Calculated properties

formula; symmetry; system; functional; remark; result
GaN; -; Ga-site Mn complexed with Ga-site Cd, charge +1, spin 1, about Cs symmetry, nucleus: Mn with 4 N at 1.74 to 1.83 Å, part of the defect and with the most spin; DD-PBE0 on HSE06 geometries; -; net spin on the atom (in its Voronoi cell) 2.064 electrons
hydroxylated wurtzite ZnO(0001), with 5.6 bridging OH per nm²; -; "surface Zn atom (bonded to 4 O, and to F of the adsorbate; 1.1 Å below the adsorbate-free surface's top heavy atom) beside reacted ClF3 (split into ClF2 (on O and Zn) and F (on Zn)), coverage 0.92 per nm²"; HSE06 ΔSCF on r2SCAN+rVV10 geometries; "its lab check passed, but had no case like this; the slab has an unscreened polarization field; the slab's own field lowers the top's lines by roughly 0.2 eV against the substrate's; its calibration, in a metal, may not carry over; other products may be lower"; core-level Zn 2p3/2 binding energy (from the vacuum level of the adsorbate-free surface, calibrated to one measured line) 1024.33 eV
unpassivated (110) face of rutile-structured TiO₂; -; ordered monolayer of the carboxylic acid C19H38O2 (R-COOH → RCOO* + H*, R = octadecyl, H* on a surface anion), molecular coverage 3.49 nm⁻², 2 per periodic cell; optB88-vdW on rev-vdW-DF2 geometries; "not checked against measurements; sensitive to the slab's thickness"; reaction energy per molecule (from the uncoated surface and the gas, negative if favourable) -3.75 eV
amorphous InGaZnO₄ slab bearing 6.9 OH per square nanometer of surface; -; band of the O-H stretch of weakly hydrogen-bonded OH bonded to two Zn (one mode per cell) at the reacting site after the step O-H* + TiCl4 → O-TiCl3* + HCl, slab model with a cell area of 1.2 nm²; rev-vdW-DF2; "such values missed their lab check in r2SCAN+rVV10; one small patch, and a learned potential made the glass; the product may have lower forms"; harmonic wavenumber 3634 cm-1
amorphous In-Zn-O with In:Zn = 1:1; -; O atom (bonded to 1 In and 4 Zn at 2.04 to 2.21 Å), defect-free, melt-quenched sample 5; r2SCAN with semicore states; "such values missed their lab check; a learned potential made the glass"; quadrupole coupling C_Q of ¹⁷O 1.32 MHz
Ni3Si; Pm-3m; L12 structure, in shear on (111) along [11-2], other stresses relaxed; r²SCAN; past the first instability in r2SCAN; distance between the Ni-Si neighbours that the load stretches most (at 21% shear strain) 2.722 Å
SiH₄(ads) → SiH₃(ads) + H(ads) on acetylacetonate-covered Mo(321) (1.8 ligands/nm²); -; 1.67 nm² cell, acac: acetylacetonate; optB88-vdW//rev-vdW-DF2; "the same calculation in rev-vdW-DF2 missed its lab check on clean surfaces' barriers; an adsorbed state may be short-lived; it may split as it lands; the layer has a lower arrangement that the search missed"; activation barrier from the adsorbed reactant 0.03 eV
α-cristobalite SiO₂(101) slab with single (Q3) silanols at a coverage of 4.9 nm⁻²; -; "C atom (in C6H18HfMgN3O; bonded to 3 H and N; one of 6 alike) of the adsorbed product of the step Mg-O-H* + Hf(NMe2)4 → Mg-O-Hf(NMe2)3* + HNMe2 (earlier: MgCp2 binds at O-H and loses Cp as CpH, then H2O replaces the grafted group's Cp with OH, releasing CpH), areal coverage of 0.61 per square nanometer"; r2SCAN ΔSCF on r2SCAN+rVV10 geometries; "not checked against measurements; the product may have lower forms"; "core-level C 1s binding-energy shift (relative to C bonded to 3 H and N in gaseous Hf(NMe2)4, a mean over 8 such atoms) 0.52 eV; initial-state part of the C 1s shift (relative to C bonded to 3 H and N in gaseous Hf(NMe2)4, a mean over 8 such atoms) 0.88 eV; final-state (screening) part of the C 1s shift (relative to C bonded to 3 H and N in gaseous Hf(NMe2)4, a mean over 8 such atoms) -0.36 eV"
layered hexagonal GaN co-doped with 16.7 cat% Zn and 16.7 cat% Si, held flat; -; in-plane lattice fixed to that of wurtzite (0001) at +2% biaxial strain, one Ga₃₂Zn₈Si₈N₄₈ special quasirandom structure; DFT-LDA; not checked against measurements; "lattice constant a 3.186 Å; lattice constant c 4.768 Å"
the reaction Cu(CH3CH(CH2)CH3)* → Cu* + CH3CH(CH2)CH3* on Al/Cu-terminated η2-CuAl(001) (axes b < c < a); -; -; rev-vdW-DF2; -; "Cu-C distance in the transition state (breaking bond) 3.30 Å; magnitude of the transition state's imaginary frequency (rigid slab) 51 cm-1; net Bader charge on the adsorbate in the transition state -1.29 e; zero-point correction to the forward barrier 0.01 eV"
isolated Hf adatom on NH-terminated TiN(111) (1 ML NH on the sites of the next N layer); -; -; rev-vdW-DF2; "the same calculation in r2SCAN+rVV10 missed its lab check on barriers; the adatom is metastable, as it's lower once it enters or rearranges the surface; it has partly or wholly broken a bond of the surface; an idealized termination"; hopping diffusion barrier in the easiest direction 1.493 eV
(OH + H)/Si(100)-(2×1) (one pair per dimer, all OH on one side of the row); -; "N atom (in a molecule with no bond to the surface; bonded to 3 C; accepting an H bond from O) of intact adsorbed NEt3, areal coverage of 0.85 per square nanometer"; HSE06 ΔSCF on r2SCAN+rVV10 geometries; "not checked against measurements; the surface is metastable, as it has a lower form"; core-level N 1s binding-energy shift (relative to N bonded to 3 C in gaseous NEt3) -0.05 eV
rock salt ZnO with Y on 8.33% of the cation sites and compensating vacancies on 4.17% of the cation sites; -; stress-free, one quasi-random Zn42Y4O48 cell; r²SCAN; not checked against measurements; lattice constant a 4.323 Å
gas-phase ligand exchange Ni(EtCp)2 + AlCl3 → Ni(EtCp)Cl + Al(EtCp)Cl2; -; -; PBE0-D3(BJ)//ωB97X-D3(BJ); not checked against measurements; transition-state enthalpy at 298 K (relative to the separated reactants, triplet path, step 1 of 2) -46.0 kJ/mol
Sb solute atom at a CSL interface of Cu(111) and Ru(0001); -; energetically most stable site, one solute per 0.72 nm², matched 13:12 in surface cells, 16.1° rotated, Ru at -2.7% and -2.7% strain; r²SCAN; an idealized interface, with no sites tried inside the Ru; "shortest Sb-Cu distance from the solute 2.51 Å; shortest Sb-Ru distance from the solute 2.62 Å; Bader charge of the Sb solute 0.17 e; Voronoi volume of the Sb solute 13.4 Å³"
PtAl₂; Fm3̄m; freestanding 1.67 nm thick membrane with (100) surface orientation, made, 11-atomic-layer slab, Al termination on both surfaces, 300 K, current ∥ [001]; RPBE on rescaled r2SCAN geometries; not checked against measurements; "ballistic conductance per width 17.0 G₀/nm; ballistic conductance per cross-sectional area 0.776 ×10¹⁵ S/m²; ratio to the bulk's ballistic conductance per area 0.864; ratio to the bulk's conductivity (at the same constant relaxation time) 0.786"
GaAs; -; H interstitial complexed with Ga-site Si, charge +1, spin 1/2, about C3v symmetry, nucleus: As with 1 H at 1.86 Å and 3 Ga at 2.43 Å, with the most spin; r2SCAN on HSE06 geometries; this charge is never the stable one; "quadrupole coupling eQVzz/h of ⁷⁵As 98.1 MHz; net spin on the atom (in its Voronoi cell) 0.454 electrons"
surface reaction CH₂CCHC_ads → CH₂C_ads + CHC_ads on Ni₂Al₃(101̄1), Al termination; -; -; rev-vdW-DF2; this method missed its lab check; activation barrier from the adsorbed reactant 1.65 eV
In-Ga-Zn oxide (amorphous, 1:3:6 metal atomic ratio); -; "O atom (bonded to 1 Ga and 2 Zn; 3.33 Å from the defect) at an O vacancy (charge 0; the missing O was bonded to 1 Ga and 3 Zn; nearest metals Ga at 1.6 Å, Zn at 1.7 Å, Zn at 1.8 Å, Zn at 2.7 Å and Zn at 3.0 Å)"; r²SCAN; "such values missed their lab check; a learned potential made the glass"; "quadrupole coupling C_Q of ¹⁷O 5.23 MHz; field-gradient asymmetry η 0.63"
amorphous In-Zn oxide (In:Zn = 5:1); -; O atom (bonded to 3 In and 1 Zn at 1.92 to 2.22 Å), defect-free, quenched sample 4; LAK on r2SCAN geometries; "such values missed their lab check; a learned potential made the glass"; quadrupole coupling C_Q of ¹⁷O -1.92 MHz
aqueous cleavage of the Si-O bond of Si-OH at a bridgehead of the cage Si(OSiH2O)3SiH (a cluster model of SiO2) by OH⁻; -; associative pathway, 3 additional explicit waters, etchant concentration 1 mol/L; ωB97M-V/C-PCM//B3LYP-D4; "this method missed its lab check; the change with temperature is unreliable"; log10 of the Eyring rate per bond in s⁻¹ (80 °C, 1 mol/L of etchant) 2.8
reaction Sc(N(CH3)2)3* → Sc(N(CH3)2)2* + N(CH3)2* on Al/Sc-terminated Al3Sc(111) precovered with 5.4 C2H5 per nm²; -; periodic surface cell of 2.03 square nanometres; optB88-vdW//rev-vdW-DF2; "the same calculation in rev-vdW-DF2 missed its lab check on clean surfaces' barriers; the layer rearranges into a higher form than its reference, and a lower one may exist; it binds differently on the clean surface"; energy of the transition state less that on the clean surface, both relative to the gas 2.77 eV
amorphous Ga-Zn oxide (Ga:Zn = 2:1); -; "O atom (bonded to 2 Ga and 1 Zn; 3.20 Å from the defect) at an O vacancy holding one H (charge +1; as H on metal; the missing O was bonded to 2 Ga and 1 Zn; nearest metals Zn at 1.9 Å, Ga at 2.0 Å, Ga at 2.5 Å, Ga at 3.1 Å and Ga at 3.2 Å)"; LAK on r2SCAN geometries; "such values missed their lab check; a learned potential made the glass; the sign means little, as η is near 1"; quadrupole coupling C_Q of ¹⁷O 4.80 MHz
the aqueous reaction CH3C(O)OOH + Si(NH2)3(SiH3) → CH3COOH + Si(NH2)3(OSiH3); -; undissociated molecules at 1 mol/L in pure water, no explicit solvent; LC-ωPBE-D3(BJ)/SMD//B3LYP-D4; checked against only a few measurements; Gibbs energy of reaction at 25 °C -540.0 kJ/mol